We ran transition-state theory on optB88-vdW//r2SCAN+rVV10 on the reaction O-H* + Al(iBu)3 → O-Al(iBu)2* + isobutane (Al(iBu)3 = triisobutylaluminium) on SiOCH, modeled as methylated amorphous SiO2 with 2.8 Si-CH3 and 1.4 OH per nm² (supercell area 1.45 nm², p_gas = 10 Pa) (remark: r2SCAN+rVV10 missed its lab check on sticking probabilities; crowded by its periodic images; one patch of a glass that a learned potential made; the slab may have a lower form) and found that its Arrhenius activation energy Ea with the adsorbed state as initial state, T = 250 °C is 0.23 eV and its log10(k/s⁻¹) from the adsorbed state at 250 °C is 10.9.
When the reaction H2 → H* + H* on bare Cu(111) surface (supercell area 0.88 nm², p_gas = 10 Pa) is calculated with transition-state theory on r2SCAN+rVV10 (remark: this method missed its lab check on barriers), the Arrhenius activation energy Ea with the adsorbed state as initial state, T = 250 °C is 0.28 eV, the log10 of the pre-exponential factor for the reaction from the adsorbed state in s⁻¹ at 250 °C is 9.6, the log10(k/s⁻¹) from the adsorbed state at 250 °C is 7.0, the log10 of the backward rate constant (s⁻¹) at 250 °C is 4.0 and the log10 of the reactive sticking probability at 250 °C is -4.9.
We ran transition-state theory on HSE06-D3(BJ)//r2SCAN+rVV10 on the reaction [C4H9O3P]H* + HfCl4 → [C4H9O3P]HfCl3* + HCl at a full inhibitor layer of butylphosphonic acid (bound by BuPO3H2 + OH* → PC4H10O3* + H2O; 5.4 per nm²), less one molecule per cell, on a-Al2O3 (7.2 OH/nm²) (supercell area 1.11 nm², p_gas = 10 Pa) (remark: not checked against measurements; one patch of a glass that a learned potential made; the reference layer relaxed to a lower form; the slab has a lower form; with estimated vibrations) and found that its Arrhenius activation energy Ea with the adsorbed state as initial state, T = 250 °C is 0.71 eV, its log10(k/s⁻¹) from the adsorbed state at 250 °C is 6.2 and its log10 of the reactive sticking probability at 250 °C is -3.1.
We ran transition-state theory on rev-vdW-DF2//r2SCAN+rVV10 on the reaction MoCl5 → MoCl5* (between the inhibitors) at a full inhibitor layer of ethanol (bound by EtOH → C2H5O* + ½ H2; 6.7 per nm²), less one molecule per cell, on bare W(110) surface (supercell area 1.48 nm², p_gas = 10 Pa) (remark: not checked against measurements; each molecule is taken to wait as the bound ion; from a constrained structure, not a true saddle; the adsorbed precursor is ionized, so this holds only at about one per cell; the inhibitors move aside, over an unknown barrier; the reference layer relaxed to a lower form; the top may be a constrained point on the way into the layer; with estimated vibrations) and found that its Arrhenius activation energy Ea with the adsorbed state as initial state, T = 400 °C is 0.90 eV and its log10(k/s⁻¹) from the adsorbed state at 400 °C is 5.4.
We ran transition-state theory on optB88-vdW//r2SCAN+rVV10 on the reaction Mo(cht)(CO)3 → Mo(cht)(CO)2* + CO (Mo(cht)(CO)3 = tricarbonyl(cycloheptatriene)molybdenum) on NH2/NH3-terminated AlN(0001), with NH2 on 3/4 and NH3 on 1/4 of the topmost Al atoms (supercell area 1.00 nm², p_gas = 10 Pa) (remark: r2SCAN+rVV10 missed its lab check on sticking probabilities; the polar slab has an unscreened field) and found that its Arrhenius activation energy Ea with the adsorbed state as initial state, T = 250 °C is 1.68 eV, its log10(k/s⁻¹) from the adsorbed state at 250 °C is -3.4, its log10 of the backward rate constant (s⁻¹) at 250 °C is 7.2 and its log10 of the reactive sticking probability at 250 °C is -14.2.
When the reaction O-H* + Ru(tmm)(CO)3 → O-Ru(CO)3(tmm·H)* (Ru(tmm)(CO)3 = tricarbonyl(trimethylenemethane)ruthenium) at a full inhibitor layer of 3-hexyne (bound by hexyne + H* → C6H11*; 2.7 per nm²) on amorphous TiO2 with 4.1 OH per nm² (1.46 nm² cell, gas at 10 Pa) is calculated with transition-state theory on r2SCAN+rVV10 (remark: not checked against measurements; one patch of a glass that a learned potential made; with estimated vibrations), the Arrhenius activation energy Ea with the adsorbed state as initial state, T = 250 °C is 1.99 eV, the log10 of the pre-exponential factor for the reaction from the adsorbed state in s⁻¹ at 250 °C is 12.7, the log10(k/s⁻¹) from the adsorbed state at 250 °C is -6.4, the log10 of the backward rate constant (s⁻¹) at 250 °C is 3.8 and the log10 of the forward rate per site in s⁻¹ at 250 °C, ignoring the reverse reaction is -16.2.
We ran transition-state theory on ωB97M-V//r2SCAN+rVV10 on the reaction O-H* + HfCl4 → O-HfCl3* + HCl at a full inhibitor layer of methanesulfonic acid (bound by MeSO3H + OH* → CH3SO3* + H2O; 4.2 per nm²), less one molecule per cell, on amorphous HfO2 with 6.7 OH per nm² (1.19 nm² cell, gas at 10 Pa) (remark: not checked against measurements; one patch of a glass that a learned potential made; the reference layer relaxed to a lower form; with estimated vibrations) and found that its Arrhenius activation energy Ea with the adsorbed state as initial state, T = 250 °C is 0.78 eV, its log10(k/s⁻¹) from the adsorbed state at 250 °C is 5.6 and its log10 of the reactive sticking probability at 250 °C is 0.0.
We ran transition-state theory on optB88-vdW//r2SCAN+rVV10 on the reaction C5H13O3Si* + H2 → C5H14O3Si + H* at a full inhibitor layer of trimethoxy(propyl)silane (bound by Si(nPr)(OMe)3 + H* → SiC5H13O2* + CH4O; 1.6 per nm²) on a-Ta2O5 (4.7 OH/nm²) (supercell area 1.27 nm², p_gas = 10 Pa) (remark: r2SCAN+rVV10 missed its lab check on layers' densities and losses; one patch of a glass that a learned potential made; the slab has a lower form; with estimated vibrations) and found that its Arrhenius activation energy Ea with the adsorbed state as initial state, T = 250 °C is 1.93 eV, its log10(k/s⁻¹) from the adsorbed state at 250 °C is -6.8, its kB T² d ln k_des/dT for the gaseous product at 250 °C is 1.36 eV, its log10 k_des (k_des in s⁻¹) for the gaseous product at 250 °C is 7.5 and its log10 of the reactive sticking probability at 250 °C is -26.4.
When the reaction MoO2Cl2 → MoO2Cl2* (between the inhibitors) at a full inhibitor layer of hexafluoroacetylacetone (enol) (bound by Hhfac → C5HO2F6* + ½ H2; 2.6 per nm²) on bare Mo(110) surface (supercell area 1.54 nm², p_gas = 10 Pa) is calculated with transition-state theory on rev-vdW-DF2//r2SCAN+rVV10 (remark: not checked against measurements; from a constrained structure, not a true saddle; the inhibitors move aside, over an unknown barrier; the top may be a constrained point on the way into the layer; with estimated vibrations), the Arrhenius activation energy Ea with the adsorbed state as initial state, T = 400 °C is 1.27 eV, the log10(k/s⁻¹) from the adsorbed state at 400 °C is 2.6, the log10 of the backward rate constant (s⁻¹) at 400 °C is -7.2 and the log10 of the reactive sticking probability at 400 °C is -12.7.
We ran transition-state theory on r2SCAN+rVV10 on the reaction Hf(NEtMe)4 → C12H31HfN4* + H* (by C-H scission; Hf(NEtMe)4 = tetrakis(ethylmethylamido)hafnium) at a full inhibitor layer of pyridine (bound by pyridine → pyridine*; 2.5 per nm²), less one molecule per cell, on bare Ru(0001) surface (supercell area 1.57 nm², p_gas = 10 Pa) (remark: not checked against measurements; with estimated vibrations) and found that its Arrhenius activation energy Ea with the adsorbed state as initial state, T = 250 °C is 0.44 eV, its log10 of the pre-exponential factor for the reaction from the adsorbed state in s⁻¹ at 250 °C is 9.7, its log10(k/s⁻¹) from the adsorbed state at 250 °C is 5.5, its log10 of the backward rate constant (s⁻¹) at 250 °C is 7.8 and its log10 of the reactive sticking probability at 250 °C is -2.5.
We ran transition-state theory on optB88-vdW//r2SCAN+rVV10 on the reaction [C4H10N]* + MoCl5 → Cl* + [C4H10N]MoCl4 at a full inhibitor layer of butylamine (bound by BuNH2 → C4H10N* + ½ H2; 5.6 per nm²) on clean (100) surface of TiN (supercell area 1.78 nm², p_gas = 10 Pa) (remark: not checked against measurements; from a constrained structure, not a true saddle; the adsorbed precursor is ionized, so this holds only at about one per cell; the top may be a constrained point on the way into the layer; with estimated vibrations) and found that its Arrhenius activation energy Ea with the adsorbed state as initial state, T = 400 °C is 0.93 eV and its log10(k/s⁻¹) from the adsorbed state at 400 °C is 5.2.
We ran transition-state theory on ωB97M-V//r2SCAN+rVV10 on the reaction N-H* + Ru(EtCp)2 → N-Ru(EtCp)* + EtCpH (Ru(EtCp)2 = bis(ethylcyclopentadienyl)ruthenium) at a full inhibitor layer of pivalic acid (bound by tBuCOOH + NH2* → C5H9O2* + NH3; 3.4 per nm²), less one molecule per cell, on amorphous Si3N4 film surface with NH2 and NH site densities of 4.3 and 4.3 nm⁻², respectively (supercell area 1.16 nm², p_gas = 10 Pa) (remark: not checked against measurements; a higher saddle may lie on the way; its edge-sharing tetrahedra may be unusually reactive; one patch of a glass that a learned potential made; the slab has a lower form; with estimated vibrations) and found that its Arrhenius activation energy Ea with the adsorbed state as initial state, T = 250 °C is 4.29 eV, its log10(k/s⁻¹) from the adsorbed state at 250 °C is -28.3, its log10 of the backward rate constant (s⁻¹) at 250 °C is 7.8 and its log10 of the reactive sticking probability at 250 °C is -37.9.
We ran transition-state theory on r2SCAN+rVV10 on the reaction O-H* + Ru(dmpd)2 → O-Ru(dmpd)* + Hdmpd (Ru(dmpd)2 = bis(2,4-dimethylpentadienyl)ruthenium) on m-ZrO2(-111) hydroxylated with 4.5 bridging OH nm⁻² (supercell area 1.33 nm², p_gas = 10 Pa) (remark: this method missed its lab check on sticking probabilities) and found that its Arrhenius activation energy Ea with the adsorbed state as initial state, T = 250 °C is 1.35 eV, its log10 of the pre-exponential factor for the reaction from the adsorbed state in s⁻¹ at 250 °C is 12.2, its log10(k/s⁻¹) from the adsorbed state at 250 °C is -0.8, its log10 of the backward rate constant (s⁻¹) at 250 °C is 5.3 and its log10 of the reactive sticking probability at 250 °C is -8.8.
When the reaction HfCl4 → HfCl3* + Cl* at a full inhibitor layer of bis(dimethylamino)dimethylsilane (bound by SiMe2(NMe2)2 → SiC6H17N2* + ½ H2; 0.7 per nm²) on bare Co(0001) surface (supercell area 1.47 nm², p_gas = 10 Pa) is calculated with transition-state theory on rev-vdW-DF2//r2SCAN+rVV10 (remark: not checked against measurements; with estimated vibrations), the Arrhenius activation energy Ea with the adsorbed state as initial state, T = 250 °C is 0.28 eV, the log10(k/s⁻¹) from the adsorbed state at 250 °C is 10.4, the log10 of the backward rate constant (s⁻¹) at 250 °C is 9.2 and the log10 of the forward rate per site in s⁻¹ at 250 °C, ignoring the reverse reaction is 4.1.
When the reaction Ru(EtCp)2 → C14H17Ru* + H* (by C-H scission; Ru(EtCp)2 = bis(ethylcyclopentadienyl)ruthenium) at a full inhibitor layer of acetic acid (bound by AcOH + OH* → C2H3O2* + H2O; 5.6 per nm²) on Cu2O(100) with 5.6 bridging OH per nm² (a model of copper's native oxide) (1.43 nm² cell, gas at 10 Pa) is calculated with transition-state theory on rev-vdW-DF2//r2SCAN+rVV10 (remark: not checked against measurements; a higher saddle may lie on the way; other bonds change too; with estimated vibrations), the Arrhenius activation energy Ea with the adsorbed state as initial state, T = 250 °C is 2.96 eV, the log10(k/s⁻¹) from the adsorbed state at 250 °C is -14.5, the log10 of the backward rate constant (s⁻¹) at 250 °C is 7.1 and the log10 of the forward rate per site in s⁻¹ at 250 °C, ignoring the reverse reaction is -24.4.